First-principles data

diffusion Monte Carlo on cohesion (with LDA's fixed nodes) gives Ca1 Te1 (P6₃/mmc, No. 194) a cohesive energy by diffusion Monte Carlo of 4.05 eV per atom. In experiments on Ca1 Te1 (Fm-3m), the cohesive energy is 662 kJ/mol (heats of formation).
DFT-r2SCAN predicts that B1 Ga1 (Fmmm, No. 69) has a volume of 11.9 Å³ per atom.
r2SCAN+rVV10 gives SnGe2O5 (P-3) a formation energy of -1.75 eV per atom.
DFT-r2SCAN gives N5 Sc1 Si3 (Pnma, No. 62) a volume of 11.6 Å³ per atom.
DFT-PBEsol gives B6 Be2 O11 (P1̄, No. 2) a formation energy of -2.54 eV per atom.
r2SCAN+rVV10 gives GaCrGeS5 (P-1) a density of 3.55 g/cm³, an energy above competing phases of 30 meV/atom and a cohesive energy of 3.99 eV/atom.
DFT-r2SCAN predicts that B1 Co2 Fe2 (P2₁/m, No. 11) has a formation energy of -0.21 eV per atom.
DFT-r2SCAN gives Fe1 Ge1 Ru1 V1 (F4̄3m, No. 216) a formation energy of -0.25 eV per atom.
r2SCAN+rVV10 predicts that the (110) As1 Ba2 surface (I4/mmm, No. 139) has a surface energy of 0.37 J/m².
r2SCAN+rVV10 predicts that Mg1 Se4 V2 (C2/c, No. 15) has a density of 5.09 g/cm³, an energy above competing phases of 56 meV/atom, a cohesive energy of 4.30 eV/atom and a states at Fermi level of 0.31 per eV per atom.
r2SCAN+rVV10 predicts that Ge1 Mn2 Se5 (P3m1, No. 156) (remark: the magnetic order is undecided) has a net magnetic moment of 0.79 μB per atom.
r2SCAN+rVV10 predicts that the (101̄4) Mo1 P2 S2 surface (P3m1, No. 156) (remark: may be polar) has a surface energy of 1.06 J/m².
r2SCAN+rVV10 predicts that O6 Sc2 Te1 Zn1 (P2₁/c, No. 14) (treated as non-magnetic) has a formation energy of -2.59 eV per atom.
DFT-r2SCAN predicts that Ag2Zn2SiO5 (C2) has a computed least direct gap of 0.88 eV.
DFT-HSE06 gives Mg1 Na2 S2 (Ibam, No. 72) a computed least direct gap of 3.77 eV, a density of 1.98 g/cm³ and an energy above competing phases of 25 meV/atom.
r2SCAN+DMFT at 600 K with a fixed double counting predicts that ordered FeGe₀.₇₅Si₀.₂₅ (R3, No. 146) (double counting: fixed, bands: r2scan, kelvin: 600) has a magnetic ions' share of the states at the poorer edge of the gap by DMFT, taken as 0 if there is no gap or a wide band sets it of 0.00 %.
r2SCAN+rVV10 predicts that Ni2TeS (Pmmn) has a volume of 16.4 Å³ per atom.
DFT-HSE06 predicts that AgAlS2 (P-4m2) has a computed least direct gap of 2.70 eV. Experiment gives AgAlS2 (chalcopyrite, I-42d) a band gap of 3.13 eV.
r2SCAN+U gives F15 Fe3 Mo2 (C2/m, No. 12) a formation energy of -2.68 eV per atom.
DD-r2SCANH with spin-orbit coupling predicts that Ba2MgMoO6 (Fm-3m) has an excess of the least direct gap over the band gap by DD-r2SCANH of 0.06 eV.
DFT-r2SCAN gives Co1 N5 Ti2 Y2 (Cmcm, No. 63) a lead of parallel spins over the best other order of -14 meV per magnetic atom.
DFT-r2SCAN predicts that Ru2 S5 Sr1 (Pca2₁, No. 29) has a net magnetic moment of 0.00 μB per atom.
r2SCAN+rVV10 predicts that Al2 O4 Pd1 (P2₁/c, No. 14) has a volume of 9.7 Å³ per atom.
DFT-r2SCAN predicts that the (311) Al1 Be4 Y1 surface (F4̄3m, No. 216) has a surface energy of 0.93 J/m².